Computed values

Q: What does r2SCAN give for cubic YLaAl4 in No. 216?
A: The average DOS within approximately ±0.2 eV of the Fermi level is 0.662 states/eV per atom.

Task: estimate the r2SCAN result for hexagonal ZrNiCdAl in No. 187.
Answer: average DOS within approximately ±0.2 eV of the Fermi level 0.398 states/eV per atom

Q: What does r2SCAN give for orthorhombic Rh2CdPb3 in No. 69?
A: The average DOS within approximately ±0.2 eV of the Fermi level is 0.720 states/eV per atom.

Task: estimate the v2-sregTM result for cubic Cu3BiSe4 in No. 215.
Answer: average DOS within approximately ±0.2 eV of the Fermi level 0.619 states/eV per atom

Q: What does PBEsol give for NbIr7 in Fm-3m (on the lattice of ZrIr7)?
A: The average DOS within approximately ±0.2 eV of the Fermi level is 0.816 states/eV per atom.

Q: What does r2SCAN give for tetragonal V2Ir3Si in No. 123?
A: The average DOS within approximately ±0.2 eV of the Fermi level is 0.598 states/eV per atom, the direction-averaged ωp is 5.173 eV, the intraband plasma frequency ωp (E ∥ ab) is 5.513 eV, the Drude plasma energy ħω_p along the c axis is 4.415 eV, the bulk resistivity × MFP, directional mean is 9.895 10⁻¹⁶ Ω m² and the (ρλ)_ab is 8.309 10⁻¹⁶ Ω m².

Q: What does LDA give for tetragonal SnGe7 in No. 121?
A: The average DOS within approximately ±0.2 eV of the Fermi level is 0.016 states/eV per atom.

Task: estimate the HSE06 result for YScPt4Al2 in P-6m2.
Answer: average DOS within approximately ±0.2 eV of the Fermi level 0.441 states/eV per atom

Task: estimate the r2SCAN+SOC result for orthorhombic MoTi3C2Si2 in No. 25.
Answer: average DOS within approximately ±0.2 eV of the Fermi level 0.530 states/eV per atom

Task: estimate the r2SCAN result for tetragonal YTiAl in No. 129.
Answer: average DOS within approximately ±0.2 eV of the Fermi level 1.074 states/eV per atom, direction-averaged ωp 2.575 eV, intraband plasma frequency ωp (E ∥ ab) 2.644 eV, Drude plasma energy ħω_p along the c axis 2.430 eV, bulk resistivity × MFP, directional mean 18.75 10⁻¹⁶ Ω m² and (ρλ)_ab 18.04 10⁻¹⁶ Ω m²

Task: estimate the HISS result for MoWGe2Si2 in Cmmm.
Answer: average DOS within approximately ±0.2 eV of the Fermi level 0.051 states/eV per atom

Task: estimate the r2SCAN+SOC result for rhombohedral AuCd2Ga in No. 160.
Answer: average DOS within approximately ±0.2 eV of the Fermi level 0.323 states/eV per atom and mean carrier speed at the Fermi energy 11.01 10⁵ m/s

Task: estimate the HSE06+D3(BJ) result for monoclinic ZrTiTe4 in No. 12 (under an applied pressure of 1 GPa).
Answer: average DOS within approximately ±0.2 eV of the Fermi level 0.227 states/eV per atom

Q: What does r2SCAN give for hexagonal CaCo3SnGe in No. 187 (lattice parameters set to CaRh3SnGe values)?
A: The average DOS within approximately ±0.2 eV of the Fermi level is 0.634 states/eV per atom and the highest spin moment of any atom is 1.569 μB.

Task: estimate the rVV10 result for hexagonal VMoS2Se2 in No. 187.
Answer: average DOS within approximately ±0.2 eV of the Fermi level 0.418 states/eV per atom, electron spin polarization in an energy window around EF -51.21 %, shear modulus (VRH average) 28.98 GPa, VRH-averaged elastic modulus E 72.85 GPa, elastic stiffness constant C11 164.9 GPa and elastic stiffness constant C12 43.36 GPa

Task: estimate the r2SCAN result for tetragonal NiIn2 in No. 123.
Answer: average DOS within approximately ±0.2 eV of the Fermi level 0.501 states/eV per atom and mean carrier speed at the Fermi energy 7.532 10⁵ m/s

Q: What does PBEsol give for tetragonal LaScCuSi2 in No. 119?
A: The average DOS within approximately ±0.2 eV of the Fermi level is 0.518 states/eV per atom, the shear modulus (VRH average) is 51.03 GPa, the VRH-averaged elastic modulus E is 129.4 GPa, the elastic stiffness constant C11 is 159.7 GPa, the elastic stiffness constant C12 is 68.00 GPa and the elastic stiffness constant C13 is 60.29 GPa.

Task: estimate the SCAN result for Li2PdSb in F-43m.
Answer: average DOS within approximately ±0.2 eV of the Fermi level 0.294 states/eV per atom and mean carrier speed at the Fermi energy 8.553 10⁵ m/s

Task: estimate the vdW-DF3-opt1 result for cubic MgTiCuZn in No. 216.
Answer: average DOS within approximately ±0.2 eV of the Fermi level 0.514 states/eV per atom and mean carrier speed at the Fermi energy 4.375 10⁵ m/s

Q: What does rVV10 give for orthorhombic IrOI2 in No. 71?
A: The average DOS within approximately ±0.2 eV of the Fermi level is 0.705 states/eV per atom and the mean carrier speed at the Fermi energy is 4.595 10⁵ m/s.

Q: What does r2SCAN give for rhombohedral Hf2CS in No. 166?
A: The average DOS within approximately ±0.2 eV of the Fermi level is 0.294 states/eV per atom, the mean carrier speed at the Fermi energy is 4.384 10⁵ m/s, the direction-averaged ωp is 3.353 eV, the intraband plasma frequency ωp (E ∥ ab) is 3.972 eV and the (ρλ)_ab is 18.01 10⁻¹⁶ Ω m².

Task: estimate the r2SCAN+SOC result for Ta2AlC MAX phase ((10-10) in-plane biaxial strain of +2.4%).
Answer: average DOS within approximately ±0.2 eV of the Fermi level 0.329 states/eV per atom, energy difference ΔE with respect to the unstrained lattice 19.08 meV per atom and avg. in-plane stress (+ = tension) 8.822 GPa

Q: What does PBEsol give for cubic Sc6Al2CN in No. 225?
A: The average DOS within approximately ±0.2 eV of the Fermi level is 0.329 states/eV per atom, the shear modulus (VRH average) is 90.80 GPa, the VRH-averaged elastic modulus E is 214.3 GPa, the elastic stiffness constant C11 is 240.5 GPa, the elastic stiffness constant C12 is 47.35 GPa and the elastic stiffness constant C44 is 87.14 GPa.

Q: What does rSCAN give for PtCoO2 delafossite?
A: The average DOS within approximately ±0.2 eV of the Fermi level is 0.129 states/eV per atom.